Calculated properties

Compound & Symmetry & Case & Theory & Remark & Result \\
\hline
Hf$_{5}$TaC$_{6}$ & C2/m & - & r²SCAN & - & ρ 12.98 g/cm^3; energy relative to the most stable decomposition products -6 meV atom⁻¹; cohesive energy E$_{c}$ 8.17 eV per atom; density of states at the Fermi energy 0.15 per eV per atom \\
Nb$_{6}$InSi & Pmna & - & r²SCAN & - & average volume per atom 17.7 Å³ per atom \\
Sc$_{3}$ZnO & Pm$\bar{3}$m & - & r²SCAN & - & bulk modulus 109 GPa \\
Ba$_{2}$InUS$_{6}$ & Pmn2$_{1}$ & - & r²SCAN & - & net spin moment 0.00 μB/atom \\
ErLuO$_{2}$(O$_{2}$) & Cm & - & r²SCAN & 4f levels left out & calculated VBM–CBM gap 4.40 eV \\
La$_{2}$AcTaNb$_{2}$O$_{12}$ & Cc & - & r²SCAN & - & average volume per atom 13.9 Å³ per atom \\
Cs$_{2}$VSbO$_{6}$ & Pnma & - & r²SCAN & - & E$_{form}$ -2.18 eV per atom \\
AlBN$_{2}$ & I$\bar{4}$2d & - & r²SCAN & - & electronic part of the relative permittivity at the r²SCAN level 4.51 \\
In$_{6}$Ga & P2$_{1}$/c & - & r2SCAN, from the optical spectrum & - & intraband plasma energy ħω_p 5.11 eV \\
Ag$_{2}$CdSiTe$_{4}$ & I$\bar{4}$ & temperature: 300 & derived from AMSET without the carriers' screening of phonons (r2SCAN's bands fitted to HSE06's, with spin-orbit coupling), and from the phonons' Boltzmann equation (r2SCAN) & - & peak p-type ZT at 600 K with the lattice thermal conductivity scaled from 300 K 1.13 \\
Ba$_{3}$Pt$_{4}$As$_{4}$ & Immm & (015) slab & r²SCAN & - & E$_{surf}$ 0.66 J m-2 \\
PtVO4 & P-421m & - & r2SCAN+U & - & bulk modulus 262 GPa \\
MoF$_{4}$ & Fdd2 & - & r2SCAN+U & - & calculated VBM–CBM gap 2.13 eV \\
LiThAgAs$_{2}$ & P3m1 & - & r²SCAN & - & modulus of rigidity (G) 39 GPa; elastic modulus 100 GPa \\
PdAl2 & Fm-3m & spin-orbit: if heavy & r2SCAN with the coupling to phonons & - & Sommerfeld coefficient γ (r2SCAN, SOC-corrected where applicable) 3.68 mJ/(mol K²) \\
LuBO$_{3}$ & P6$_{3}$/m & (10$\bar{1}$0) slab & r²SCAN & - & E$_{surf}$ 1.12 J m-2 \\